At the r²SCAN level, the bcc Mo(110) / 7.2 F atoms per nm² / hcp Ru(0001) junction (listed from the bottom up, matched at 14:15 surface cells, strained by up to 1.4%, each crystal's close-packed rows turned from the last one's by 11°) (remark: an idealized interface) shows a Bader charge of interlayer F, averaged over atoms of -0.71 e, a d_min(F-Mo) of 2.04 Å and a d_min(F-Ru) of 2.08 Å.

According to PBEsol ΔSCF on r2SCAN+rVV10 geometries, an S atom (bonded to N of the surface; accepting 2 H bonds from N) of adsorbed atomic S on β-Si3N4(0001) (6.0 NH2/nm², 6.0 NH/nm²) (coverage 0.67 per nm²) (remark: not checked against measurements; at best metastable, as a reacted form is lower) has a S 2p3/2 XPS peak shift in binding energy, referenced to S with 2 bonded H neighbours in H2S vapour of -4.97 eV.

At the r²SCAN level, a complex of a carbon monovacancy and boron at the carbon position (VC–BC) in 4H-CSi (P6_3mc, no. 186) (4H polytype, charge +1, on the C site with 4 Si at 1.89 Å, atom: B with 4 Si at 1.87 to 1.95 Å, part of the defect) shows a ground-state partial charge on boron from Bader analysis of -2.53 e.

At the r²SCAN level, an O atom (bonded to 2 In and 2 Zn; 2.74 Å from the defect) at an O vacancy (charge +2; the missing O was bonded to 4 In and 1 Zn; nearest metals Zn at 2.2 Å, In at 2.5 Å, In at 2.6 Å, In at 2.7 Å and In at 2.8 Å) in amorphous In-Zn mixed oxide with a molar In-to-Zn ratio of 5:1 (remark: such values missed their lab check; a learned potential made the glass) shows a ¹⁷O quadrupole coupling C_Q (eQV_zz/h) of -2.66 MHz and an asymmetry parameter η of the electric field gradient tensor of 0.79.

At the r2SCAN on r2SCAN+rVV10 geometries level, a C atom (bonded to 2 C and S) of intact adsorbed PhSH on a-HfO2 functionalized with OH at 6.7 groups/nm² (coverage 0.84 per nm²) (remark: one small patch, and a learned potential made the glass) shows a Bader effective charge of carbon in the ground state of -0.28 e, a Bader atomic charge q(C) in the core-hole final state, hole charge counted of -1.25 e and a ΔN_Bader of the adsorbate (core-hole state minus ground state, overestimates charge transfer) of 0.14.

According to r²SCAN, calcium at the yttrium position (CaY) in bixbyite O3Y2 (on the 8a site with 6 O neighbours at a mean 2.28 Å) has an unpaired electron count at charge 0 of 1 and an unpaired electron count at charge -1 of 0.0.

At the r2SCAN with HSE06 band edges level, tin at the barium position (SnBa) in tetragonal BaO3Ti (remark: the perfect host is probably unstable at 0 K; a charge may not be stable) shows a zero-phonon line for hole capture in charge state 0 of 1.67 eV, a Franck–Condon shift for hole capture at charge 0 of 0.99 eV, a mean phonon energy ħω for hole capture at q = 0 of 41 meV, a lower bound on the Huang–Rhys factor S for hole capture in charge state 0 of 24.0, a classical barrier ΔEb for non-radiative hole capture in the 0 charge state of 0.11 eV and a full width at half maximum of the emission band at 300 K for hole capture at charge 0 of 0.59 eV.

At the LAK on r2SCAN geometries level, a Ga atom (bonded to 5 O; to 4 O without the defect; 3.80 Å from the defect) at an O vacancy (charge 0; the missing O was bonded to 2 Ga and 1 Zn; nearest metals Ga at 1.5 Å, Ga at 1.8 Å, Ga at 3.2 Å, Zn at 3.3 Å and Zn at 3.4 Å) in In-Ga-Zn oxide (amorphous, 1:1:2 metal atomic ratio) (remark: such values missed their lab check; a learned potential made the glass; includes a lasting rearrangement of the glass) shows a ⁷¹Ga quadrupolar coupling constant C_Q of 13.0 MHz.

According to r2SCAN+rVV10, Sn-doped tetragonal Hf0.5Zr0.5O2 (P42/nmc) with 6.25% of the cation sites substituted (clamped to the polar phase's (111) plane at 0% biaxial strain, in its own lowest orientation, one quasi-random Hf15Zr15Sn2O64 cell) has a mean Born effective charge on Sn atoms of 4.40 e, a mean Born effective charge on Hf atoms of 5.30 e, a mean Born effective charge on Zr atoms of 5.38 e and a mean Born effective charge on O atoms of -2.64 e.

At the ωB97M-V//ωB97X-D3(BJ) level, the gas-phase dissociation SiMe3(OAc)⁺ → SiMe3⁺ + OAc (remark: not checked against measurements) shows a dissociation energy at 0 K of 2.54 eV.

According to r2SCAN ΔSCF, a hydroxyl's O at an O vacancy holding two H (charge +2) in amorphous In-Ga mixed oxide with a molar In-to-Ga ratio of 1:1 (remark: a learned potential made the glass; some sites aren't minima in HSE06) has a site-to-site variation (1σ) in the O 1s core-level shift across 4 sites of 0.13 eV.

According to ωB97X-D3(BJ), gaseous Mo(CO)5(N2) (name: pentacarbonyl(dinitrogen)molybdenum) has a Mo partial atomic charge (Hirshfeld) of 0.20 e, a least positive net Hirshfeld charge on one coordinated CO of -0.09 e, a maximum Hirshfeld ligand charge q_max(CO) of -0.04 e and a Hirshfeld charge on the dinitrogen ligand of 0.04 e.